At the hybrid DFT (HSE06) level, a H_i-Si_Hf pair in hafnia [Pca2_1, orthorhombic] (charge 0, spin 1/2, about C1 symmetry, nucleus: O with 1 H at 1.00 Å and 3 Hf at 2.16 to 2.26 Å, 2.8 Å from the atom with the most spin) (remark: this charge is never the stable one; the electron may be partly the host's own) shows a principal component of A(¹⁷O) with the smallest absolute value of -50.4 MHz, an intermediate-magnitude principal value of the ¹⁷O hyperfine tensor of -50.5 MHz, a ¹⁷O HFC principal value Aii (greatest in magnitude) of -97.6 MHz and a core contribution to the ¹⁷O Fermi contact term of 12.3 MHz.